Calculated properties

| crystal | symmetry | system | functional | remark | result |
|---|---|---|---|---|---|
| the third transition state in the aqueous cleavage of the Si-Si bond of Si(OH)3-SiH(SiH3)2 (a cluster model of silicon) by OH⁻ | - | 3 further explicit waters, etchant at 1 mol/L, associative path; at this point: H transfer | ωB97M-V/SMD//B3LYP-D4 | - | intrinsic atomic orbital charge on the central Si 1.90 e; intrinsic atomic orbital charge on the leaving Si -0.19 e |
| CoSi₂ | Fm-3m, #225 | random distribution of Ni on the Co sublattice, defect-to-lattice-site ratio 5.8:100, corresponding to 17% of the cobalt positions | DFT (PBEsol) | - | root-mean-square displacement of the atoms from their lattice sites 0.02 Å; largest principal strain against the perfect crystal at equal volume (in any cell, uncertain by up to 2 points) 0.3 % |
| β-Si3N4(0001) with 6.0 NH2 and 6.0 NH per nm² | - | band of the N-H stretch of hydrogen-bonded NH bonded to two Si (the lower in wavenumber of 2 such; one mode per cell) at the reacting site after the step N-H* + SiHCl3 → N-SiHCl2* + HCl, 1.5 nm² cell | DFT (PBEsol) | the product may have lower forms | mean length of the stretching bonds 1.051 Å |
| bare W(110) | - | band of the antisymmetric W-C stretch of C bonded to O and three W (mixed with the symmetric W-O stretch of O bonded to C and two W; the higher in wavenumber of 2 such; one mode per cell) at the reacting site after the step Mo(CO)6 → Mo(CO)5* + CO*, 1.1 nm² cell | rev-vdW-DF2 | such values missed their lab check in r2SCAN+rVV10; the product may have lower forms | harmonic wavenumber 404 cm-1 |
| reaction of the F⁻ anion with the silicon nitride model compound Si(OH)₃-NHSiH₃ to break the Si–N bond under aqueous conditions | - | associative pathway, 4 additional explicit waters, etchant concentration 1 mol/L | ωB97M-V/SMD//B3LYP-D4 | this method missed its lab check; ωB97M-V's Si-N barriers are far below those from measured etch rates | gas-phase electronic part of the Gibbs energy barrier at 25 °C -76.0 kJ/mol; continuum solvation part of the Gibbs energy barrier at 25 °C 60.8 kJ/mol; zero-point part of the Gibbs energy barrier at 25 °C 9.9 kJ/mol; thermal enthalpy part of the Gibbs energy barrier at 25 °C -7.7 kJ/mol; entropic (-TΔS) part of the Gibbs energy barrier at 25 °C 71.9 kJ/mol |
| Ga-site Hf near the a-HfO₂/a-InGaZnO₄ interface | - | distance to interface 1 = 3.3 Å, in a-InGaZnO₄, O coordination number 4 | hybrid DFT (HSE06) | one site in one model | net spin moment (charge state +1) 0.00 μB; length of the Hf atom's shortest bond, to O (charge state +1) 2.025 Å; intrinsic atomic orbital (IAO) charge of the Hf atom (charge state +1) 1.63 e |
| freestanding MgO thin film with (100) surfaces and 7 cation layers derived from the Fm-3m rocksalt structure | - | p(3×3), clean surfaces, 1 Ba on Mg sites per 79 Å², dopants one cation layer below the surface | r2SCAN+rVV10 | not checked against measurements | solution energy (taking up rock-salt BaO and giving off rock-salt MgO) 5.152 eV per Ba; change on doping in the vacuum-level step (face near the dopants minus far face) -0.18 eV |
| GaAl₃P₄ | P-43m, #215 | aluminum-site lead (Pb_Al), chemically ordered alloy | hybrid DFT (HSE06) | a lower state may be missing; a charge may not be stable; a further charge may be stable; this method missed its lab check | lowest stable charge -1 e |
| monoclinic (P21/c) Hf0.25Zr0.75O2 with Al on 6.25% of the cation sites and compensating vacancies on 1.56% of the O sites | - | stress-free, one quasi-random Zr23Hf7Al2O63 cell | DFT (PBEsol) | not checked against measurements | energy relative to the polar Pca21 phase -48.5 meV per formula unit |
| the aqueous cleavage of the Si-H bond of SiF3-H by NH2O⁻ | - | 3 further explicit waters, etchant at 1 mol/L, associative path | PBE0-D3(BJ)/SMD//B3LYP-D4 | this method missed its lab check | Gibbs energy barrier at 25 °C (largest rise from the reactants or any minimum reached first, even off the path) 45.4 kJ/mol; log10 of the Eyring rate per bond in s⁻¹ (25 °C, 1 mol/L of etchant) 4.8 |
| m-HfO₂ | - | complex of hafnium-site lutetium and hafnium-site titanium (Lu_Hf–Ti_Hf), charge 0, spin 1/2, about C1 symmetry, nucleus: Lu with 7 O at 2.14 to 2.33 Å, part of the defect, 3.91 Å from the atom with the most spin | hybrid DFT (HSE06) | the isotropic part lacks core polarization | isotropic ¹⁷⁵Lu hyperfine coupling a -3.69 MHz; axial ¹⁷⁵Lu hyperfine coupling b (A∥ = a + 2b) 0.17 MHz |
| reaction Si3H8* → SiH3SiH2* + SiH3* on Si-terminated PtSi(011) (axes b < a < c) precovered with 6.3 Cl per nm² | - | A = 1.58 nm² | harmonic transition-state theory on rev-vdW-DF2 | this method missed its lab check on clean surfaces' barriers | log10 of the forward rate constant in s⁻¹ (200 °C) -8.1; log10 of the forward rate constant in s⁻¹ (300 °C) -4.7; log10 of the forward rate constant in s⁻¹ (400 °C) -2.3; log10 of the reaction probability per collision from the gas (300 °C, if the layer doesn't block it) -18.4 |
| Si(CH₂SiH₃)(OH)₂-NHSiH₃ + 2 HF reaction (aqueous, Si-N cleavage, SiCN cluster model) | - | 1 M pre-complexed etchant, +3 explicit H2O, associative route | B3LYP-D4/C-PCM | this method missed its lab check; ωB97M-V's Si-N barriers are far below those from measured etch rates | Gibbs energy rise at 25 °C (between the two points that set ωB97M-V's barrier) 40.6 kJ/mol |
| additional Cl atom in a-Ta₄N | - | averaged over the simulated samples | r2SCAN on a learned potential's geometries | a learned potential made the glass; too high, as those sites weren't relaxed in DFT | median energy of its other sites above the most stable 2.88 eV |
| P diffusion toward the bulk at the Pd(111) surface | - | P at 1.7 at./nm², from its strongest binding site on the surface to its strongest within 2.15 Å below it | RPBE on rescaled rev-vdW-DF2 geometries | not checked against measurements | overall barrier (without zero-point energy) 0.85 eV |
| CoH(PF₃)₄(g) + 1/4 HCHO(g) → Co(s) + 4 PF₃(g) + 1/4 CH₄(g) + 1/4 H₂O(g) | - | - | ωB97M(2) with measured sublimation enthalpies | the same calculation in ωB97M-V missed its lab check | reaction enthalpy at 298 K 3.52 eV |
| N-vacancy defect near the interface between HfO₂ and GaN(0001) | - | 1.5 Å into the GaN from interface 1 (Ga-face (0001) GaN against HfO₂), site bonded to 4 Ga | hybrid DFT (HSE06) | one site in one model | net spin moment (charge state -2) 1 μB; shortest distance across the vacancy, Ga-Ga (charge state -2) 2.75 Å; largest Hirshfeld spin of one atom, on Ga (charge state -2) 0.27 μB |
| non-crystalline In-Zn oxide of metal composition In:Zn = 5:1 | - | O atom (of a hydroxyl; neighbours In at 2.22 Å (which has 5 O), In at 2.26 Å (5 O), In at 2.27 Å (6 O); H at 1.002 Å; 1.0 Å from the defect) at interstitial H (charge +1; as a hydroxyl; nearest metals In at 2.5 Å, In at 2.6 Å, In at 2.7 Å, In at 2.8 Å and Zn at 2.9 Å) | HSE06 ΔSCF on r2SCAN geometries | a learned potential made the glass; without the cell's charged background, about 0.2 eV higher per unit of positive charge | core-level O 1s binding-energy shift (relative to its element's mean in the defect-free film) 1.34 eV |
| Ge-doped polar orthorhombic Hf₀.₇₅Zr₀.₂₅O₂ (Pca2₁) with Ge on 6.25% of cation sites | - | fully relaxed (zero stress), one Hf₂₃Zr₇Ge₂O₆₄ SQS realization, single ferroelectric domain, Voigt axes 1 ∥ long lattice vector and 3 ∥ P counted from fluorite | DFT (r2SCAN) | not checked against measurements | elastic constant C44 86 GPa; elastic constant C55 55 GPa; elastic constant C66 104 GPa |
| gas-phase ligand exchange between WOF₄ and In(CH₃)₃ to form WO(CH₃)F₃ and In(CH₃)₂F | - | - | r2SCAN-D4//ωB97X-D3(BJ) | not checked against measurements | reaction enthalpy at 298 K 18.9 kJ/mol |
| non-crystalline Ga-Zn oxide of metal composition Ga:Zn = 1:1 | - | O atom (bonded to 1 Ga and 2 Zn at 1.83 to 1.99 Å) (the higher in coupling of 2 such), melt-quench model no. 7, without defects | LAK on r2SCAN geometries | such values missed their lab check; a learned potential made the glass | quadrupole coupling C_Q of ¹⁷O 3.74 MHz |
| Bi_2 on ML 1T-SnS₂ | - | most stable configuration found, no reaction with the surface | r2SCAN+rVV10 | this method missed its lab check | binding energy per atom against free atoms (positive if bound) 1.31 eV |
| a regular Zn atom (as a self-trapping site) near the interface of amorphous HfO2 on amorphous InGaZn4O7 | - | 6.8 Å into the amorphous InGaZn4O7 from interface 1, at a site bonded to 4 O | TASK | one site in one model; shallow levels aren't counted | stable charge across the gap of amorphous InGaZn4O7 0.00 e |
| the transition state of the gas-phase silylation MoH2Cp2 + SiHCl3 → MoH(SiCl3)Cp2 + H2 | - | singlet path | ωB97X-D3(BJ) | - | magnitude of the imaginary frequency 457 cm-1; H-Si distance (additional bond between the two reactants) 1.87 Å; H-Si Mayer bond order (additional bond between the two reactants) 0.28; total Hirshfeld charge on the first reactant's atoms 0.23 e |
| non-crystalline In-Ga oxide of metal composition In:Ga = 2:1 | - | O atom (bonded to 3 In and 1 Ga; 3.70 Å from the defect) at an O vacancy (charge +2; the missing O was bonded to 4 In; nearest metals In at 2.2 Å, In at 2.3 Å, In at 2.3 Å, In at 2.5 Å and In at 3.6 Å) | DFT (r2SCAN) | not checked against measurements; a learned potential made the glass; without the cell's charged background, about 0.2 eV higher per unit of positive charge; with the core hole its sign may differ | initial-state O 1s binding-energy shift (relative to its element's mean in the defect-free film) 0.12 eV; initial-state O 1s binding-energy shift (relative to the same atom without the defect) 0.11 eV |
| Ru(10-10) with 1.1 F per nm² on its terrace | - | etch step *RuO3 + *F → RuO3F(g) (the Ru is an adatom, and takes F from the terrace), 0.92 nm² cell | r2SCAN+rVV10 | r2SCAN+rVV10's magnetism here may be an artefact | Ru-F distance at the transition state (a bond that the reaction forms) 2.75 Å; Ru-F distance at the transition state (a bond that the reaction breaks, shorter of two) 1.96 Å; Ru-F distance at the transition state (a bond that the reaction breaks, longer of two) 3.79 Å; lower bound on the transition state's imaginary frequency 118 cm-1 |
| amorphous Si₄₀O₄₀N₁₈C₁₀H₁₄ cell representing SiOCN with 11 at.% H | - | reaction Si-N + CH3OH → Si-OCH3 + H-N of one molecule with one Si-N bond, one site selected as typical, initial bond length 1.74 Å, attacked Si linked to 2 O and 2 N, leaving-group N to 3 Si at 107° and 124° to the bond being broken | transition-state theory on r2SCAN+rVV10 | not checked against measurements; the glass is a bond-switching model; no tunnelling or back reaction | log10 of the prefactor in s⁻¹ (including the zero-point term, 900 °C) 10.8 |
| gaseous Hf(CH2SiMe3)Cl3 | - | name: trichloro(trimethylsilylmethyl)hafnium | G0W0@ωB97X-D3(BJ)//ωB97X-D3(BJ) | not checked against measurements | binding energy of occupied level 7 (counted from the highest, with levels of like energy grouped) 13.1 eV; binding energy of occupied level 8 (counted from the highest, with levels of like energy grouped) 13.7 eV; binding energy of occupied level 9 (counted from the highest, with levels of like energy grouped) 13.8 eV; binding energy of occupied level 10 (counted from the highest, with levels of like energy grouped) 14.0 eV; binding energy of occupied level 11 (counted from the highest, with levels of like energy grouped) 14.4 eV; binding energy of occupied level 12 (counted from the highest, with levels of like energy grouped) 14.8 eV |
| non-crystalline In-Ga oxide of metal composition In:Ga = 1:5 | - | Ga atom (neighbours O at 1.84, 1.84 and 1.86 Å; H at 1.67 and 1.93 Å; nearest metal In at 2.91 Å; 1.61 Å from the defect) at an O vacancy holding two H (charge 0; as two H on metals; the missing O was bonded to 1 In and 2 Ga; nearest metals Ga at 1.6 Å, Ga at 2.1 Å, In at 2.4 Å, Ga at 3.2 Å and Ga at 3.6 Å) | HSE06 ΔSCF on r2SCAN geometries | not checked against measurements; a learned potential made the glass | core-level Ga 2p binding-energy shift (relative to its element's mean in the defect-free film) -0.46 eV |
| InGaZnO4 | P2/m | Si on Ga's site next to a vacancy of Ga, with its cations ordered, net spin 1 μB at charge +1 and 0 μB at charge 0 | hybrid DFT (HSE06) | one charge is never the lowest (negative U); the carrier changes its orbital on the way; from an extrapolated curve; such barriers missed their lab check, and real ones can be far lower | classical capture barrier from the configuration-coordinate curves (hole capture at charge 0) 0.01 eV |
| α-cristobalite SiO2(101) with 4.9 single silanols per nm² | - | band of the bend of SiH bonded to two N and O (the higher in wavenumber of 2 such; one mode per cell) at the reacting site after the step O-SiMe3* + SiH(NMe2)3 → O-SiH(NMe2)2* + SiMe3(NMe2) (earlier: SiMe3(NMe2) binds at O-H and loses NMe2 as HNMe2), 1.6 nm² cell | r2SCAN+rVV10 | such values missed their lab check in r2SCAN+rVV10; the product may have lower forms | harmonic wavenumber 889 cm-1 |
| the gas-phase protolysis SiH2I2 + CH3SH → SiHI2SCH3 + H2 | - | - | ωB97X-D3(BJ) | - | reaction entropy at 298 K and 1 bar -46.2 J/(mol K); zero-point contribution to the reaction enthalpy -11.8 kJ/mol |